Within r2SCAN+rVV10 and r2SCAN, SrAu2GeSe2S2 (C2) is found to have a strongest Raman line of 236 cm-1, a strongest Raman line percent of area of 30, a strongest Raman line efficiency of 4100 ×10⁻⁹ per cm per sr, a total Raman efficiency of 14000 ×10⁻⁹ per cm per sr and a mean electronic permittivity of 6.76.

Within r2SCAN meta-GGA, CrB-type CaSi (Cmcm) is found to have a mean on site force constant (Ca) of 74 N/m and a mean on site force constant (Si) of 111 N/m.

ilmenite-type CdSnO3 was studied in r2SCAN meta-GGA, where its nearest neighbours (Sn–O) equals 2.05 Å and its nearest neighbours (Cd–O) equals 2.23 Å.

Within r2SCAN meta-GGA, Sr2NbO4 (I4/mmm) is found to have a nearest neighbours (Nb–O) of 2.00 Å and a nearest neighbours (Sr–O) of 2.42 Å.

Within r2SCAN+U and HSE06, Cu2NiSiO5 (C2/m) is found to have a highest polar longitudinal frequency of 1017 cm-1.

AgSi2BO6 (C2/c) (at 600 K) was studied in r2SCAN meta-GGA, where its frequency below which heat is carried in 100 nm grains (50%) equals 204 cm-1 and its frequency below which heat is carried in 100 nm grains (90%) equals 640 cm-1.

Within r2SCAN meta-GGA, MgAl2TeO6 (#15) (temp. 600 K) is found to have a median free path (heat carriers) of 24 nm, a median speed (heat carriers) of 3.4 km/s and a median lifetime (heat carriers) of 6.2 ps.

Electrons in hexagonal GaTe (P63/mmc) was studied in r2SCAN+SOC (remark: The undoped crystal's own electrons and holes change the coefficient by 10 μV/K or more up to 10¹⁸ per cm³ at 600 K and up to 10¹⁹ at 900 K, and the second set's often at heavier doping and lower temperature too. Those values hang on the gap, and on giving electrons and holes the same relaxation time. r2SCAN usually makes a gap too narrow. HSE06 gives these bands a gap of 0.78 eV), where its highest power factor over relaxation time (300 K) equals 7.0 ×10¹⁰ W/(m K² s), its highest power factor over relaxation time (600 K) equals 20 ×10¹⁰ W/(m K² s) and its highest power factor over relaxation time (900 K) equals 33 ×10¹⁰ W/(m K² s).